optB88-vdW predicts that the (010) surface of TaNbAu2 (Cmm2) (8.4 Å film) (remark: doubtful: it includes the strain energy of another functional's geometry) has a surface energy γ of 1.99 J/m2. hybrid DFT (HSE06) gives a hexagonal Mg-Pt-Pd-Ga compound Mg3Pt2PdGa3(10-10) slab (P-62m) (12.0 Å slab) (remark: doubtful: it includes the strain energy of another functional's geometry) a surface energy γ of 1.26 J/m2. r²SCAN+SOC predicts that a tetragonal Zr-Ti-Au compound Zr2TiAu(110) slab (P4/mmm) (8.8 Å slab) (remark: doubtful: it includes the strain energy of another functional's geometry) has a surface energy γ of 1.66 J/m2. DFT (PBEsol) predicts that a monoclinic V-Ir-Ni compound VIr8Ni2(100) slab (C2/m) (13.0 Å slab) has a surface energy γ of 2.92 J/m2. DFT (r2SCAN) gives a trigonal ordered In0.75Al0.25Sb(11-20) slab (P3m1) (11.3 Å slab) a surface energy γ of 0.39 J/m2. PET-OMat-S (machine-learned potential) predicts that a trigonal Ba2SeH2(10-11) slab (P-3m1) (17.3 Å slab) has a surface energy γ of 0.58 J/m2. SG4 predicts that a (10-10)-oriented surface of trigonal cadmium zinc sulfide (CdZn2S3) (P31m) (11.7 Å slab) (remark: doubtful: it includes the strain energy of another functional's geometry) has a surface energy γ of 0.35 J/m2. DFT (r2SCAN) predicts that a (010)-oriented surface of orthorhombic magnesium osmium oxide (MgOsO4) (Cmmm) (6.5 Å slab) has a surface energy γ of 0.79 J/m2. PET-OMat-S (machine-learned potential) predicts that the (10-10) surface of Y2ZrRh3 (P-3m1) (16.3 Å film) has a surface energy γ of 1.18 J/m2. HISS+SOC gives a tetragonal Ba-Au-In-Bi compound BaAu2InBi(100) slab (I-4m2) (9.4 Å slab) (remark: doubtful: it includes the strain energy of another functional's geometry) a surface energy γ of 0.58 J/m2. DFT (PBEsol) predicts that a tetragonal Y-Au-Bi compound Y2Au2Bi(100) slab (P4/mbm) (7.9 Å slab) has a surface energy γ of 1.15 J/m2. EAM (force field) gives a tetragonal Ta-Co-Al compound TaCo4Al3(100) slab (I4/mmm) (10.2 Å slab) a surface energy γ of 1.48 J/m2. hybrid DFT (HSE06) gives an orthorhombic YMn2PN(100) slab (Cmcm) (7.1 Å slab) (remark: doubtful: it includes the strain energy of another functional's geometry) a surface energy γ of 1.24 J/m2. r²SCAN+rVV10+SOC gives a rhombohedral ordered ZnS0.2Se0.6Te0.2(11-20) slab (R3m) (6.0 Å slab) (remark: doubtful: it includes the strain energy of another functional's geometry) a surface energy γ of 0.52 J/m2. DFT (r2SCAN) gives a (010)-oriented surface of orthorhombic silver indium telluride (AgInTe2) (Pna21) (9.1 Å slab) a surface energy γ of 0.25 J/m2. hybrid DFT (HSE06) predicts that a trigonal Nb-W-Mo compound Nb2W3Mo4(0001) slab (P-3m1) (16.6 Å slab) (remark: doubtful: it includes the strain energy of another functional's geometry) has a surface energy γ of 3.67 J/m2. DFT (PBEsol) gives a (001)-oriented surface of cubic cobalt copper selenide (Co4CuSe8) (F-43m) (9.8 Å slab) a surface energy γ of 0.45 J/m2. DFT (PBEsol) gives the (001) surface of V4AgTe8 (F-43m) (5.4 Å film) a surface energy γ of 0.38 J/m2. EAM (force field) predicts that an orthorhombic Ni-Al compound Ni3Al2(100) slab (Fdd2) (4.2 Å slab) has a surface energy γ of 1.94 J/m2. DFT (r2SCAN) gives a monoclinic Au-Sn-Bi compound Au4Sn2Bi3(110) slab (C2/m) (7.9 Å slab) a surface energy γ of 0.45 J/m2. DFT (PBEsol) predicts that a (10-10)-oriented surface of trigonal nickel zinc germanide (Ni2Zn2Ge) (P-3m1) (13.6 Å slab) has a surface energy γ of 1.81 J/m2. vdW-DF-C09 predicts that a (010)-oriented surface of monoclinic sodium chromium fluoride (Na2CrF4) (P21/c) (18.7 Å slab) (remark: doubtful: it includes the strain energy of another functional's geometry) has a surface energy γ of 0.60 J/m2. hybrid DFT (HSE06) predicts that a tetragonal Ti-Ni-Al compound TiNi2Al5(100) slab (I4/mmm) (7.8 Å slab) (remark: doubtful: it includes the strain energy of another functional's geometry) has a surface energy γ of 1.92 J/m2. PET-OMat-S (machine-learned potential) gives a trigonal In2GaP2As(10-10) slab (P-3m1) (9.9 Å slab) a surface energy γ of 0.10 J/m2. DFT (r2SCAN) gives a rhombohedral Pb3Sn2Se4Te(11-20) slab (R3m) (8.6 Å slab) a surface energy γ of 0.22 J/m2. hybrid DFT (HSE06) predicts that a tetragonal V-W-Ir compound V4WIr5(101) slab (P4/mmm) (10.8 Å slab) (remark: doubtful: it includes the strain energy of another functional's geometry) has a surface energy γ of 2.87 J/m2. BLYP gives a tetragonal Ir-Cu compound Ir8Cu(110) slab (I4/mmm) (11.4 Å slab) (remark: doubtful: it includes the strain energy of another functional's geometry) a surface energy γ of 1.88 J/m2. hybrid DFT (HSE06) predicts that a tetragonal Y-Ti-Co compound YTi2Co3(110) slab (P4/mmm) (4.2 Å slab) (remark: doubtful: it includes the strain energy of another functional's geometry) has a surface energy γ of 1.74 J/m2. DFT (PBEsol) gives a wolframite-type MgWO4(001) slab (7.4 Å slab) a surface energy γ of 1.32 J/m2. SCAN gives a (110)-oriented surface of tetragonal indium tin selenide (In2SnSe) (I-42d) (9.0 Å slab) (remark: doubtful: it includes the strain energy of another functional's geometry) a surface energy γ of 0.40 J/m2. PET-OMat-S (machine-learned potential) predicts that an orthorhombic Nb-W-Mo compound Nb2W2Mo(110) slab (Fmm2) (7.8 Å slab) has a surface energy γ of 2.88 J/m2. DFT (r2SCAN) gives a tetragonal Mg-La-Y compound MgLaY(100) slab (I4mm) (9.4 Å slab) a surface energy γ of 0.89 J/m2.